According to r2SCAN, Sr interstitial in amorphous SiBCN with an H content of 8% (for q = +2, averaged over cells with only the lowest-energy site of each counted) (remark: this method missed its lab check; the glass is a bond-switching model; the guest binds to a flaw of the glass in some cells) has a distance from Sr to its nearest neighbor of 2.51 Å.